Q: What does PBEsol on r2SCAN+rVV10 geometries give for TiO2 (anatase, 8 f.u.) with Ta on 2 of the Ti sites and N on 2 of the O sites (lowest arrangement found, stress-free, space group P2221, the ideal anatase cell's axes a ≤ b) (remark: this method missed its lab check)?
A: The optical dielectric constant along the a axis is 7.14, the ε_∞ along b is 7.14 and the high-frequency relative permittivity parallel to the c axis is 6.66.

Task: estimate the r²SCAN result for Ca/Ti co-substituted wurtzite Al0.67Sc0.33N with cation-site fractions of 2.08% Ca and 2.08% Ti (stress-free, one quasi-random Al30Sc16TiCaN48 cell) (remark: the same calculation in HSE06 missed its lab check).
Answer: calculated E_g (counting any defect levels) 3.31 eV

Task: estimate the LAK result for BaSn3 (P63/mmc, #194) (r2SCAN structure).
Answer: Sharvin conductance per unit area through the (0001) plane 0.661 ×10¹⁵ S/m², Sharvin conductance per unit area through the (10-10) plane 0.192 ×10¹⁵ S/m², Sharvin conductance per unit area through the (11-20) plane 0.195 ×10¹⁵ S/m² and Sharvin conductance per unit area through the (10-11) plane 0.524 ×10¹⁵ S/m²

Task: estimate the scalar-relativistic PBE0 result for an isolated neutral N–Sc atom pair (lowest electronic state found, spin-unrestricted) (remark: unlike r2SCAN's).
Answer: net number of unpaired spins at a separation of 0.4 Å 2 and net number of unpaired spins at a separation of 0.45 Å 2

Q: What does B2GP-PLYP-D3(BJ)//ωB97X-D3(BJ) give for the gas-phase dissociative ionization e⁻ + SiCl2(OMe2) → SiCl2 + Me2O⁺ + 2 e⁻ (remark: not checked against measurements)?
A: The thermodynamic threshold (T = 0 K) is 10.51 eV.

Q: What does r²SCAN give for an O atom (bonded to 1 In and 3 Zn; 2.81 Å from the defect) at an O vacancy (charge +2; the missing O was bonded to 4 Zn; nearest metals Zn at 2.4 Å, Zn at 2.5 Å, Zn at 2.5 Å, Zn at 2.6 Å and Zn at 2.8 Å) in amorphous In-Zn oxide (In:Zn = 1:3) (remark: such values missed their lab check; a learned potential made the glass; the sign means little, as η is near 1)?
A: The nuclear quadrupole coupling constant C_Q of ¹⁷O is 1.56 MHz and the asymmetry parameter of the nuclear quadrupole interaction is 0.96.

Task: estimate the HSE06-D3//r2SCAN+rVV10 result for adsorbed WCl6 on unpassivated Si(100) with a p(2×2) buckled-dimer reconstruction (coverage 0.85 per nm², reacted: split into WCl3 (on Si) and 3 × Cl (on Si), 3 W-Cl bonds opened) (remark: the same calculation in r2SCAN+rVV10 missed its lab check; other products may be lower).
Answer: reactive adsorption energy from the gas (negative if exothermic) -6.38 eV

Task: estimate the B2GP-PLYP-D3(BJ)//ωB97X-D3(BJ) result for the gas-phase dissociative electron attachment e⁻ + Hf(OEt)2 → Hf(OEt) + OEt⁻ (remark: not checked against measurements).
Answer: thermodynamic threshold (T = 0 K) 3.69 eV

Q: What does HSE06-D3(BJ)//r2SCAN+rVV10 with a ωB97M-V cluster correction give for the etch step (*O)3SiH + HF(g) → (*O)3SiF + H2(g) (HF replacing H) on α-cristobalite SiO2(101) with 4.9 Si-H per nm² (1.63 nm² cell) (remark: not checked against measurements)?
A: The initial-state adsorption energy E_ad (negative for binding) is -0.25 eV, the overall reaction energy (isolated reactants to isolated products) is -1.41 eV, the reaction energy ΔE_r (free reactants to adsorbed products, desorption excluded) is -1.49 eV and the desorption energy E_des of the volatile product is 0.07 eV.

Task: estimate the r²SCAN result for a Zn atom (bonded to 4 O at 1.96 to 2.02 Å) in a-In–Ga–Zn–O with cation ratio In:Ga:Zn = 3:1:2 (defect-free, quenched sample 5) (remark: such values missed their lab check; a learned potential made the glass).
Answer: C_Q(⁶⁷Zn) 32.1 MHz and asymmetry parameter of the nuclear quadrupole interaction 0.09

Task: estimate the r2SCAN on HSE06 geometries result for interstitial H in monoclinic HfO2 (P21/c) (charge 0, spin 1/2, about C1 symmetry, nucleus: H with 1 O at 1.80 Å and 2 Hf at 2.13 to 2.50 Å, part of the defect and with the most spin) (remark: this charge is never the stable one).
Answer: ¹H isotropic hyperfine coupling constant 1141 MHz, ¹H dipolar hyperfine coupling T (A∥ = a_iso + 2T) 6.35 MHz and spin-up minus spin-down electron count in the atom's Voronoi cell 0.595 electrons

Task: estimate the transition-state theory on r2SCAN+rVV10 result for the etch step *Al + *Cl → AlCl(g) (the Al is an adatom, and takes Cl from the terrace) on NiAl(110) with a terrace Cl coverage of 1.1 nm⁻² (0.92 nm² cell) (remark: not checked against measurements; a higher saddle may lie on the way; the products lie above the transition state).
Answer: log10 of the rate coefficient for barrier crossing in s⁻¹ at 25 °C 10.6, log10 of the rate coefficient for barrier crossing in s⁻¹ at 250 °C 11.5 and log10 of the rate coefficient for barrier crossing in s⁻¹ at 600 °C 11.9

Q: What does r2SCAN-D4//ωB97X-D3(BJ) give for the gas-phase dissociative electron attachment e⁻ + GeMe → Ge + CH3⁻ (remark: not checked against measurements; an atom's spin-orbit lowering may be too small)?
A: The thermodynamic threshold (T = 0 K) is 2.63 eV.

Task: estimate the ωB97M-V//ωB97X-D3(BJ) result for gaseous CH3NC(CH3)CHC(CH3)NH (remark: not checked against measurements).
Answer: first adiabatic ionization energy (cation relaxes to a rearranged structure) 4.67 eV

Task: estimate the r²SCAN result for InGaZnO4 in the R3m structure with 11.1% Si occupancy of the Zn positions (dopant density 1.4×10²¹ cm⁻³) (crystal with Ga and Zn in separate layers, periodic array of neutral dopants, at the undoped r2SCAN lattice, no spin-orbit coupling) (remark: not checked against measurements).
Answer: doping-induced valence band edge shift (aligned at the host cores) -0.147 eV, fraction of spectral weight preserved at the valence band edge 63 %, Si character of the VBM 0.1 %, E_C(doped) − E_C(undoped) with the host cores aligned -0.125 eV, remaining spectral weight at the bottom of the conduction band 98 % and Si character of the CBM 0.7 %

Task: estimate the ωB97M-V//ωB97X-D3(BJ) result for the electron-induced loss of a singly charged hydrogen cation from gas-phase WH2Cl3 leaving neutral WHCl3 and 2 free electrons (remark: not checked against measurements; a structure keeps a stray imaginary mode).
Answer: thermodynamic threshold (T = 0 K) 15.58 eV

Q: What does r2SCAN+rVV10 give for a free-standing (-101) film of 8 cation layers cut from monoclinic (P21/c) ZrO2 (with 3 H2O taken up on each face per 35 Å² cell) (remark: not checked against measurements)?
A: The layer-averaged bond length for cation layer 1 (layer 1 outermost, both faces averaged) is 2.140 Å, the layer-averaged bond length for cation layer 2 (layer 1 outermost, both faces averaged) is 2.135 Å, the layer-averaged bond length for cation layer 3 (layer 1 outermost, both faces averaged) is 2.139 Å and the layer-averaged bond length for cation layer 4 (layer 1 outermost, both faces averaged) is 2.140 Å.

Task: estimate the PBE0-D3(BJ)//ωB97X-D3(BJ) result for the gas-phase dissociative ionization e⁻ + SnCl3(dmae) → SnCl2(dmae) + Cl⁺ + 2 e⁻ (dmae: 2-dimethylaminoethoxo) (remark: not checked against measurements).
Answer: thermodynamic threshold (T = 0 K) 16.50 eV

Task: estimate the rev-vdW-DF2 result for CH2CH* dissociation to C2H2* + H* at the (111) surface of rhodium (remark: this method missed its lab check).
Answer: reaction barrier measured from the adsorbed reactant 0.22 eV

Task: estimate the r2SCAN-D4/SMD//B3LYP-D4 result for the aqueous cleavage of the Si-Si bond of SiH(SiH3)2-SiH3 (a cluster model of silicon) by NH2O⁻ (3 further explicit waters, etchant at 1 mol/L, associative path) (remark: this method missed its lab check; no saddle was found, so a constrained structure stands in for it).
Answer: ΔG(TS2, Si–Si cleavage) vs. separated reactants at 25 °C 69.1 kJ/mol

Task: estimate the RPBE result for Ti_5 cluster adsorbed on Cu(111) (unreacted with the surface) (remark: the same calculation in r2SCAN+rVV10 missed its lab check).
Answer: energy of the heaped or upright form less the flat-lying form 0.09 eV

Task: estimate the ωB97M-V//ωB97X-D3(BJ) result for the dipolar dissociation (DD) channel e + SiCl2(C2H4) → Cl⁻ + [SiCl(C2H4)]⁺ + e (gas phase, rearranged cation) (remark: not checked against measurements).
Answer: thermodynamic threshold (T = 0 K) 8.05 eV

Q: What does ωB97X-D3(BJ) give for gaseous WO2(OMe)2⁺ (doublet, cation of: dimethoxodioxotungsten)?
A: The length of the shortest bond between central W and ligand O is 1.678 Å, the longest center-to-ligand W–O distance is 1.864 Å, the smallest angle between two W–O bonds at the same W atom is 102 deg and the widest O–W–O angle is 111 deg.

Task: estimate the unimolecular rate theory on ωB97M(2)//PBE0-D3(BJ) result for gaseous Al(CH3CH(CH2)CH3)2(hfac) (10 Pa in 100 Pa of N2, hfac: hexafluoroacetylacetonate) (remark: the same calculation in ωB97M-V missed its lab check on main-group rates; faster routes may be missing).
Answer: upper-limit log10 k_tot (k_tot in s⁻¹), single-step unimolecular dissociation, all channels, 100 °C -13.4, upper-limit log10 k_tot (k_tot in s⁻¹), single-step unimolecular dissociation, all channels, 200 °C -6.2, upper-limit log10 k_tot (k_tot in s⁻¹), single-step unimolecular dissociation, all channels, 300 °C -1.4, upper-limit log10 k_tot (k_tot in s⁻¹), single-step unimolecular dissociation, all channels, 400 °C 1.9 and T(k_tot,upper = 0.01 s⁻¹) for one-step unimolecular decomposition 285 °C